Formula; Space group; Case; Theory; Remark; Result
free-standing Hf0.5Zr0.5O2 slab (parent phase: monoclinic P21/c, orientation: (111), cation layers: 2); -; alternating Hf and Zr planes, 4 H2O adsorbed per 49 Å² cell on each surface; PBEsol on r²SCAN+rVV10 geometries; the same calculation in r2SCAN+rVV10 missed its lab check; "γ_surf (mean of both faces, relative to the crystal and free H2O at 0 K) -0.24 J/m²; mean H2O uptake energy per molecule, relative to the adsorbate-free film (negative if downhill) -1.187 eV"
slab model of the antipolar orthorhombic Pbca ZrO2 (001) surface (free-standing, 4 cation layers); -; indices defined for lattice constants 10.1, 5.3, 5.1 Å, nothing adsorbed; r²SCAN+rVV10; "not checked against measurements; it may have no barrier to the lower form; only metastable"; "γ_surf (mean of both faces) 2.00 J/m²; energy difference E − Em (m: bulk monoclinic P21/c phase) 848.0 meV per cation; excess energy over the most stable geometry identified for the same slab 74 meV per cation; magnitude of the vacuum-level offset between the two faces 0.00 eV"
free-standing HfO2 slab (parent phase: monoclinic P21/c, orientation: (100), cation layers: 6); -; H2O adsorbed on both faces, 1 per 27 Å² on each; one-shot HSE06 on r²SCAN+rVV10 orbitals and geometries; the same calculation in r2SCAN+rVV10 missed its lab check; "γ_surf (mean of both faces, relative to the crystal and free H2O at 0 K) 0.78 J/m²; mean H2O uptake energy per molecule, relative to the adsorbate-free film (negative if downhill) -1.781 eV"
orthorhombic Rh2Si (101) surface; Pnma; outer planes as cut: Si/Si/Rh/Rh at depths of 0.0/1.0/1.3/1.5 Å, axes: 5.5 × 3.9 × 7.4 Å; rev-vdW-DF2; not checked against measurements; "γ_surf (at mid-range chemical potentials) 2.31 J/m²; γ_surf (Si-poor limit) 2.52 J/m²; γ_surf (Si-rich limit) 2.10 J/m²"